Calculated properties

Ga on Si's site next to Zr on Si's site in alpha-quartz SiO2 [P3221] (net spin 2 μB at charge +1 and 1 μB at charge 0, in a metastable form at charge +1) was studied in HISS (remark: the same atoms are lower as another defect; from an extrapolated curve; such barriers missed their lab check, and real ones can be far lower), where its classical capture barrier from the configuration-coordinate curves (hole capture at charge 0) equals 0.09 eV and its Marcus capture barrier (hole capture at charge 0) equals 0.10 eV.